Calculated properties

formula  case  method  remark  N 1s binding energy plus the adsorbate-free surface's work function, minus the same level's binding energy for N bonded to N in gas-phase N2O [eV]  initial-state contribution to the N 1s core-level shift relative to N bonded to N in gas-phase N2O (work function of the adsorbate-free surface added) [eV]  core-hole screening component of the N 1s XPS shift relative to N-bonded N in gaseous N2O after adding the work function of the surface without the adsorbate [eV]
pristine NiAl(110)  N atom (in N2; bonded to N, and to Ni of the surface) of reacted N2O (split into N2 (on Ni) and O (on Al and Ni)), coverage = 1.08/nm2  r2SCAN ΔSCF on r2SCAN+rVV10 geometries  not checked against measurements; other products may be lower  -3.02  1.29  -4.31